Q: What does HSE06 give for a pair made of Zr-site Al and a H interstitial defect in HfZrO4 in Pc (polar orthorhombic phase, Hf and Zr in alternate (001) planes, charge +1, spin 1/2, about C1 symmetry, nucleus: Zr with 7 O at 2.04 to 2.25 Å, 2.04 Å from the atom with the most spin) (remark: a lower, rearranged state exists; the isotropic part is numerically unsure by about 3 MHz; the isotropic part lacks core polarization)?
A: The a_iso(⁹¹Zr) is 14.2 MHz.